compound & space group & case & theory & result \\
\hline
CsS$_{3}$Si & P$\bar{1}$ & uniaxial [100] strain of +1.5% & optB88-vdW & total energy per atom referenced to zero strain 1.402 meV atom⁻¹; uniaxial tensile stress (negative in compression) 1.079 GPa \\
CuLuO$_{2}$ & P6$_{3}$/mmc & -1% isotropic strain within the (10$\bar{1}$0) plane & GGA-PBEsol & total energy per atom referenced to zero strain 2.607 meV atom⁻¹; mean in-plane stress (negative in compression) -2.951 GPa \\
Si$_{3}$Sn & Cm & +3% isotropic strain within the (001) plane & r2SCAN-L & total energy per atom referenced to zero strain 17.89 meV atom⁻¹; mean in-plane stress (negative in compression) 4.180 GPa \\
HfO$_{8}$PbSr$_{4}$ & P2/m & +4.5% shear deformation between [001] and [010] & LDA & total energy per atom referenced to zero strain 6.133 meV atom⁻¹; shearing stress 2.980 GPa \\
AlN$_{2}$Sc & R$\bar{3}$m & +2% isotropic strain within the (0001) plane & r²SCAN & total energy per atom referenced to zero strain 13.45 meV atom⁻¹; mean in-plane stress (negative in compression) 10.87 GPa \\
CrNY$_{2}$ & R$\bar{3}$m & +1.5% isotropic strain within the (0001) plane & SevenNet-l3i5 (machine-learned potential) & total energy per atom referenced to zero strain 3.186 meV atom⁻¹; mean in-plane stress (negative in compression) 1.635 GPa \\
F$_{6}$PbPd & R$\bar{3}$ & +1% isotropic strain within the (0001) plane & r²SCAN & total energy per atom referenced to zero strain 0.221 meV atom⁻¹; mean in-plane stress (negative in compression) 0.221 GPa \\
As$_{2}$Hg$_{3}$In$_{3}$PSe$_{3}$ & Cm & +4.5% (010) biaxial strain, out-of-plane dimension fixed & PET-MAD-S 1.6 (machine-learned potential) & total energy per atom referenced to zero strain 41.81 meV atom⁻¹; mean in-plane stress (negative in compression) 4.715 GPa \\